[PET-MAD-S 1.6 (machine-learned potential)] SnTaSe4 (space group P2/m), ultrathin sheet, layer number N = 1 (remark: doubtful: it includes the strain energy of another functional's geometry): formation energy = -0.6 eV per atom
[DFT (PBE)] Zn4MnTe5 (space group Cm): largest spin moment on one atom = 4.268 μB